DFT results

α-GaN, Ga-site Al complexed with F in an interstitial position, Cs-symmetric defect, net charge +1 by RPBE at r2SCAN's lattice -> bond length F-N (at the defect) 1.548 Å, bond length Al-F (at the defect) 1.832 Å
monoclinic As₂Se₃ (P2₁/c, #14), P in an interstitial position by G0W0 from r2SCAN + r2SCAN+rVV10 relaxation energies (remark: a lower state may be missing; not converged with the cell's size; not checked against measurements) -> transition level above valence band (+3/+1) 0.37 eV
MeSO3H adsorbed on dried amorphous SiO2, with strained, exposed Si and 1.4 free OH per nm², intact molecule, surface coverage 0.69 nm^-2 by r2SCAN+rVV10 (remark: this method missed its lab check; one small patch, and a learned potential made the glass; the surface is metastable, as it has a lower form; at best metastable, as a reacted form is lower in r2SCAN+rVV10) -> adsorption energy (negative if bound) -1.33 eV
glassy AlOF, reaction Al(NMe2)* + F* + Ga(NMe2)3(g) → Al(NMe2)2* + GaF(NMe2)2(g) at a top Al atom (originally bonded to 4 F and 2 O), rebuilt surface structure, A_cell = 1.39 nm² by rev-vdW-DF2//r2SCAN+rVV10 (remark: not checked against measurements; one site of one small amorphous model) -> reaction energy of the ligand's uptake 0.07 eV
O interstitial in an amorphous In-Ga mixed oxide (In:Ga = 1:2 by moles of metal), at a site where it rests at charge 0 as a peroxide ion, with O bonded to Ga at 1.95 Å, In at 2.31 Å, In at 2.54 Å, and O bonded to In at 2.19 Å, In at 2.22 Å, In at 2.49 Å by DD-PBE0 (remark: a learned potential made the glass; not checked against measurements, and a related check on crystals missed; one site in one model) -> transition level below conduction band (0/-2) 1.85 eV, transition level above valence band (0/-2) 2.07 eV
natively oxidised molybdenum (modelled by amorphous MoO₃ with 4.1 OH per square nanometre) against amorphous SiO₂ with 4.1 OH per square nanometre, initial uptake of HfCl4 after the inhibitor butanethiol (100 Pa; a full layer wherever it stays), P_prec = 10 Pa by transition-state theory on r2SCAN+rVV10 (no better than guessing on published processes) (remark: this method missed its lab check on sticking probabilities; first steps on ideal surfaces, not a film's selectivity; one patch of a glass that a learned potential made; the slab has a lower form; this approach missed its lab check on selectivity) -> log10 of the uptake rate on oxidised Mo over that on SiO2 (150 °C) 0.0, log10 of the uptake rate on oxidised Mo over that on SiO2 (250 °C) -0.1, log10 of the uptake rate on oxidised Mo over that on SiO2 (350 °C) -0.2
La-doped wurtzite Al₀.₆₇Sc₀.₃₃N with La on 16.7% of cation sites, (0001) layer biaxially strained by -1%, one Al₂₄Sc₁₆La₈N₄₈ quasirandom cell, no configurational averaging by r2SCAN+rVV10 -> effective coordination number of Al 3.9, mean bond length of Al 1.916 Å, effective coordination number of Sc 4.0, mean bond length of Sc 2.105 Å, effective coordination number of La 4.1, mean bond length of La 2.372 Å
amorphous InGaZnO4, Ga atom (bonded to 5 O; 3.80 Å from the defect) at an O vacancy holding one H (charge -1; as H on metal; the missing O was bonded to 1 In, 1 Ga and 1 Zn; nearest metals In at 1.9 Å, Ga at 2.1 Å, Zn at 2.1 Å, Ga at 2.8 Å and Ga at 3.2 Å) by r2SCAN (remark: not checked against measurements; a learned potential made the glass; it may ionize in a larger cell; metals trap two of the electrons, and in HSE06 such forms are almost never as stable as charge +1; without the cell's charged background, about 0.2 eV higher per unit of positive charge; with the core hole its sign may differ) -> initial-state Ga 1s binding-energy shift (relative to its element's mean in the defect-free film) -0.19 eV, initial-state Ga 1s binding-energy shift (relative to the same atom without the defect) 0.03 eV